{"compound": "Si(111), with one H on each top Si atom", "system": "band of the bend of SiH bonded to three Si (8 modes per cell) at the reacting site after the step Si-H* + SiMe3(NMe2) → Si-SiMe3* + HNMe2, 1.2 nm² cell", "method": "r2SCAN+rVV10", "remark": "the product may have lower forms", "harmonic wavenumber of the band's lowest mode [cm-1]": 619, "harmonic wavenumber of the band's highest mode [cm-1]": 661}
{"compound": "hydroxylated (101) face of α-cristobalite SiO2 with 4.9 OH nm⁻² present as single silanols", "system": "band of the O-H stretch of weakly hydrogen-bonded OH bonded to Si (the highest in wavenumber of 3 such; 2 modes per cell) at the reacting site after the step Hf-O-H* + ZrCl4 → Hf-O-ZrCl3* + HCl (earlier: HfCl4 binds at O-H and loses Cl as HCl, then H2O replaces the grafted group's Cl with OH, releasing HCl (three times)), cell area 1.6 nm²", "method": "r2SCAN+rVV10", "remark": "such values missed their lab check in r2SCAN+rVV10; the product may have lower forms", "harmonic wavenumber of the band's lowest mode [cm-1]": 3748, "harmonic wavenumber of the band's highest mode [cm-1]": 3778}
{"compound": "β-Si3N4(0001) covered with NH2 (6.0 nm⁻²) and NH (6.0 nm⁻²)", "system": "band of the symmetric N-H stretch of NH2 bonded to Hf (3 modes per cell) at the reacting site before the step N-H* + N-Hf(NH2)3* → (N)2Hf(NH2)2* + NH3 (earlier: HfCl4 binds at N-H and loses Cl as HCl, then NH3 replaces the grafted group's Cl with NH2, releasing HCl (three times)), cell area 1.5 nm²", "method": "r2SCAN+rVV10", "remark": "such values missed their lab check in r2SCAN+rVV10", "harmonic wavenumber of the band's lowest mode [cm-1]": 3467, "harmonic wavenumber of the band's highest mode [cm-1]": 3486}